Simulation summary

## clean (001) surface of C54-type TiSi2, reaction [C4H9O3P]H* + HfCl4 → [C4H9O3P]HfCl3* + HCl at a full inhibitor layer of butylphosphonic acid (bound by BuPO3H2 → PC4H10O3* + H*; 3.8 per nm²), surface cell area 1.57 nm²
optB88-vdW//r2SCAN+rVV10 results
remark: not checked against measurements; the slab has a lower form
apparent barrier (transition state vs. separated reactants): -0.79 eV
reaction barrier from the adsorbed state: 0.62 eV

## antimony–rhenium neutral-atom pair in isolation, state: lowest found, energy reference: free atoms
scalar-relativistic MP2 results
remark: not checked against measurements; lacks spin-orbit coupling, which matters here
potential energy of interaction with the atoms 1.1 Å apart: 191.1 eV
potential energy of interaction with the atoms 1.2 Å apart: 124.1 eV
potential energy of interaction with the atoms 1.3 Å apart: 80.94 eV
potential energy of interaction with the atoms 1.4 Å apart: 53.23 eV
potential energy of interaction with the atoms 1.5 Å apart: 35.14 eV
potential energy of interaction with the atoms 1.6 Å apart: 22.33 eV

## CH3CNC* on the Ni-terminated δ-Ni2Si(100) surface (axes b < a < c)
rev-vdW-DF2 results
remark: this method missed its lab check
ΔE_form with CH4, NH3 and H2 gases as the energy reference: 4.36 eV

## (2×1)-reconstructed Si(100) surface with each dimer atom capped by a single H, band of the symmetric C-H stretch of CH3 bonded to Al (2 modes per cell) at the reacting site after the step Si-H* + AlMe3 → Si-AlMe2* + CH4, 1.2 nm² surface cell
r2SCAN+rVV10 results
remark: the product may have lower forms
average length of the stretching bonds: 1.097 Å
Cartesian interatomic force constant along the bond: 29.6 eV/Å²

## a-InGaZnO4 (cooling rate 270 K/ps), Ga atom (bonded to 4 O; 3.54 Å from the defect) at an O vacancy (charge +2; the missing O was bonded to 2 In and 1 Ga; nearest metals Ga at 1.9 Å, In at 2.4 Å, In at 2.6 Å, Ga at 3.5 Å and Ga at 3.5 Å)
r2SCAN meta-GGA results
remark: such values missed their lab check; a learned potential made the glass
nuclear quadrupole coupling constant C_Q of ⁷¹Ga: 12.6 MHz
η_Q: 0.87

## Al/F co-substituted polar orthorhombic Hf0.5Zr0.5O2, Al at 12.5% of the cation sublattice and F at 6.25% of the anion sublattice, 0 GPa, Hf14Zr14Al4O60F4 quasirandom supercell, single configuration
HSE06 hybrid DFT results
remark: not checked against measurements; a more distorted form of the stress-free polar phase is lower
calculated E_gap (counting any defect levels): 5.76 eV

## gas-phase electron-impact dissociative ionization SiH2FCl + e⁻ → Cl⁺ + SiH2F + 2e⁻
CCSD(T)//ωB97X-D3(BJ) results
remark: not checked against measurements
thermodynamic threshold (T = 0 K): 17.79 eV

## clean copper (111) surface, tetrakis(dimethylamido)hafnium adsorbed on a full inhibitor layer of benzenethiol (bound by PhSH → C6H5S* + ½ H2; 5.4 per nm²), less one molecule per cell,, A = 1.48 nm², P = 10 Pa
transition-state theory on optB88-vdW//r2SCAN+rVV10 results
remark: not checked against measurements; with estimated vibrations
log10 of the equilibrium fractional coverage by the intact molecule at 250 °C, ignoring reactions: -8.0

## oxygen-deficient antipolar Pbca ZrO2 with cation fractions of 12.5% Y and 6.25% Si compensated by vacancies at 3.12% of the oxygen positions, 0 GPa, Zr26Y4Si2O62 quasirandom supercell, single configuration
HSE06 on r2SCAN+rVV10 geometries results
remark: not checked against measurements
relative energy with respect to the ferroelectric Pca2_1 phase: 10.8 meV per formula unit

## bcc Mo Σ13(510)[001] symmetric tilt GB with F solute, interstitial occupancy, solute areal density of 1.32×10¹⁴ cm⁻²
r2SCAN + Landauer transport results
remark: this method missed its lab check on pure metals' clean boundaries; may not be converged
solute contribution to the specific grain boundary resistance: 0.243 fΩ m²
area-normalized resistance: 0.831 fΩ m²
mean electron reflectivity: 50.6 %
Landauer–Büttiker conductance per unit area: 0.6090 ×10¹⁵ S/m²

## amorphous In-Ga-Zn oxide (In:Ga:Zn = 2:1:1), Zn atom (bonded to 5 O; 3.45 Å from the defect) at interstitial H (charge -1; as H on metal; nearest metals Zn at 1.6 Å, Ga at 1.8 Å, In at 3.0 Å, In at 3.2 Å and Zn at 3.3 Å)
LAK on r2SCAN geometries results
remark: such values missed their lab check; a learned potential made the glass; usually not the lowest form at this charge
⁶⁷Zn quadrupole coupling constant (C_Q): -24.0 MHz

## amorphous Si3N4 with 4.3 NH2 and 4.3 NH per nm², WCl5 adsorbed on a full inhibitor layer of acetic acid (bound by AcOH + NH2* → C2H3O2* + NH3; 4.3 per nm²), less one molecule per cell,, 1.16 nm² cell
r2SCAN+rVV10 results
remark: not checked against measurements; one patch of a glass that a learned potential made; the slab has a lower form
adsorption energy of the intact molecule, negative when bound: -1.32 eV

## the gas-phase dissociative ionization e⁻ + Ni(CO)(CNMe) → Ni(CNMe) + CO⁺ + 2 e⁻, CNMe: methyl isocyanide
r2SCAN-D4//ωB97X-D3(BJ) results
remark: not checked against measurements
thermodynamic threshold (T = 0 K): 16.29 eV

## reaction TiCp(NH)Cl* → TiCp(NH)* + Cl* on N/Ti-terminated TiN(100)
rev-vdW-DF2 results
Ti–Cl distance in the transition state, breaking bond: 3.43 Å
ν‡ (magnitude of the imaginary frequency, fixed slab): 64 1/cm
net atomic Bader charges summed over the adsorbate in the transition state: -0.65 e
E_ZPE(TS) − E_ZPE(IS): -0.03 eV

## alpha-W, point defect Pd_W
RPBE results
remark: the same calculation in PBEsol missed its lab check
relaxation volume: -0.3 Å3
rate of change of formation energy with (110) in-plane biaxial tensile strain: 6 meV/%
formation energy change per unit tensile strain under [100] uniaxial stress: 2 meV/%

## the aqueous oxidation of the Si-Ge bond of SiH2(OH)-Ge(GeH3)3 (a cluster model of SiGe) by H2O2, 3 further explicit waters, etchant at 1 mol/L, multistep oxidation
ωB97M-V/SMD//B3LYP-D4 results
remark: this method missed its lab check; ωB97M-V's barriers for Ge and SiGe are far above those from measured etch rates
gas-phase electronic contribution to ΔG‡ at 25 °C: -39.0 kJ/mol
continuum solvation contribution to ΔG‡ at 25 °C: 63.7 kJ/mol
ZPE contribution to ΔG‡ at 25 °C: 3.9 kJ/mol
thermal enthalpy contribution to the Gibbs free energy of activation at 25 °C: -2.4 kJ/mol
entropy correction (-TΔS) to the Gibbs activation energy at 25 °C: 60.7 kJ/mol